Calculated properties

Calculations on the (110) facet of zincospiroffite (O8Te3Zn2) with DFT (r2SCAN) yield a surface energy γ of 0.40 J m⁻².
Calculations on Ba15F24MgO4 (201) (space group Cm) with DFT (r2SCAN) yield a surface energy γ of 0.37 J m⁻².